Calculations on rock salt titanium(III) nitride (space group Fm-3m, #225) with DFT-PBE yield a density of states within about 0.2 eV of the Fermi energy of 0.426 states/eV per atom, an average vF of 7.008 10⁵ m/s, a polycrystalline shear modulus in the Voigt-Reuss-Hill approximation of 186.4 GPa, an aggregate Young's modulus Y (VRH) of 457.4 GPa, an elastic stiffness c11 of 582.9 GPa and an elastic stiffness c12 of 127.7 GPa. In the lab, TiN (Fm-3m) shows a shear modulus of 210 GPa (polycrystal, 298 K), a Young's modulus of 440 GPa, a C11 of 631 GPa (cubic) and a C12 of 165 GPa (cubic).

Calculations on FeZrBa2O6 (space group Fm-3m, #225) with DFT-PBE (remark: doubtful) yield a density of states within about 0.2 eV of the Fermi energy of 0.222 states/eV per atom and a spin polarisation in the vicinity of the Fermi level of 55.57 %.

With DFT-PBEsol, we obtain for a 2D sheet of TaZrHfS6 (in-plane εxx = εyy = +1.5%) a work function Φ of 5.3 eV.

With DFT (r2SCAN), we obtain for CuMg3O4 (space group Cm, #8) a density of states within about 0.4 eV of the Fermi energy of 0.220 states/eV per atom.